{"formula": "ordered Hf0.125Ti0.875O2", "sg": "P1, no. 1", "case": "+2% axial strain in the [001] direction", "xc": "GFN1-xTB (tight binding)", "hole conductivity effective mass (directional harmonic mean) [m₀]": 2.668, "energy relative to the unstrained structure [meV/atom]": 1.983, "axial stress under uniaxial loading (tensile positive) [GPa]": 3.256}
{"formula": "HfZr3O8", "sg": "P-4m2", "xc": "MACE-MPA-0+D3(BJ) (machine-learned potential)", "formation energy from the elements [eV per atom]": -3.61}
{"formula": "Pt7Ta", "sg": "I4/mmm, no. 139", "xc": "hybrid DFT (HSE06)", "remark": "doubtful", "density of states within about 0.2 eV of the Fermi energy [states/eV per atom]": 0.473}
{"formula": "Zn2CaO3", "sg": "Immm, no. 71", "case": "in the SrZn2O3 lattice", "xc": "hybrid DFT (HSE06)", "calculated band gap Eg [eV]": 2.65}
{"formula": "Ga6Os6Mn", "sg": "Immm, no. 71", "xc": "PET-OMat-S (machine-learned potential)", "remark": "doubtful: it relaxed to a cell whose proportions differ from the given one's by over 8%; without LO-TO splitting", "maximum zone-center phonon frequency (no LO-TO splitting) [cm⁻¹]": 277}
{"formula": "Cu3FeSc4", "sg": "Pmmm, no. 47", "xc": "MACE-MPA-0 (machine-learned potential)", "lowest zone-center optical phonon frequency (negative if imaginary) [cm⁻¹]": 43.12}
{"formula": "rocksalt CdS", "sg": "Fm-3m, no. 225", "case": "(111) in-plane biaxial strain of +3.6%, no out-of-plane cell relaxation", "xc": "hybrid DFT (HSE06)", "⟨dNN⟩ [Å]": 2.795, "shortest S–neighbor distance in the first coordination shell [Å]": 2.795, "distance from sulfur to the furthest atom in its first coordination sphere [Å]": 2.795}
{"formula": "Cu2HgSbS4", "sg": "I-42m, no. 121", "xc": "hybrid DFT (HSE06)", "calculated band gap Eg [eV]": 0.00}
{"formula": "CuMnLaP2", "sg": "F222, no. 22", "xc": "SOGGA", "density of states within about 0.4 eV of the Fermi energy [states/eV per atom]": 0.697, "spin polarization near the Fermi level [%]": -4.24, "largest atomic spin magnetic moment [μ_B]": 1.628}
{"formula": "Sn3Sb4", "sg": "P-43m, no. 215", "case": "at a pressure of 2 GPa", "xc": "DFT-LDA", "density of states within about 0.2 eV of the Fermi energy [states/eV per atom]": 0.144}
{"formula": "LiNa2SbSe4", "sg": "I-4, no. 82", "xc": "hybrid DFT (HSE06)", "calculated min. direct gap [eV]": 2.633, "hole conductivity effective mass (directional harmonic mean) [m₀]": 2.353, "median photon energy of the optical transitions [eV]": 6.100}
{"formula": "Mo2TiCrN4", "sg": "Imma", "xc": "SevenNet-l3i5 (machine-learned potential)", "arithmetic mean of the Voigt and Reuss shear moduli [GPa]": 40.02, "polycrystalline Young's modulus (Hill) [GPa]": 114.5, "VRH Poisson's ratio": 0.431, "vL (polycrystal) [km/s]": 6.648, "transverse sound velocity vt of the polycrystalline aggregate [km/s]": 2.318, "θD from elastic constants [K]": 367.9}